Formula & Symmetry & Case & Method & Surface energy [J/m2] \\
\hline
cubic ThTl3 (100) surface & Pm-3m & - & r2SCAN meta-GGA & 0.84 \\
orthorhombic LaThN2 (010) surface & Pmmn & - & r2SCAN meta-GGA & 0.93 \\
rhombohedral CsLaSe2 (10-11) surface & R-3m & - & r2SCAN+rVV10 & 0.55 \\
orthorhombic NbSnSb (010) surface & Fmmm & - & r2SCAN+rVV10 & 1.26 \\
rhombohedral Sc2Po3 (0001) surface & R-3m & - & r2SCAN+rVV10 & 0.16 \\
full-Heusler YPd2Sb (100) surface & - & - & r2SCAN meta-GGA & 1.05 \\
orthorhombic BeInF3 (001) surface & Pbca & - & r2SCAN+rVV10 & 0.27 \\
BaPd2 & P6/mmm & (11-21) surface & DFT (PBE) & 0.75 \\